DFT results

dried a-SiO$_{2}$ with strained, exposed Si sites and 1.4 free OH/nm², reaction MoO2Cl2 → MoO2Cl2* (in which the surface's O-Si bond parts) at a full inhibitor layer of aniline (bound by aniline → C6H6N* + H*; 1.4 per nm²), 1.45 nm² supercell, gas pressure 10 Pa
functional: transition-state theory on optB88-vdW//r²SCAN+rVV10
remark: not checked against measurements; one patch of a glass that a learned potential made; the slab has a lower form; with estimated vibrations
Arrhenius activation energy of the surface reaction starting from the adsorbed state at 400 °C: 0.71 eV
log10 of the first-order rate constant for reaction of the adsorbed species, in s⁻¹, at 400 °C: 7.9
common logarithm of the rate coefficient for the reverse process (per second) at 400 °C: 4.6
log10 of the forward rate per site in s⁻¹ at 400 °C, ignoring the reverse reaction: -0.9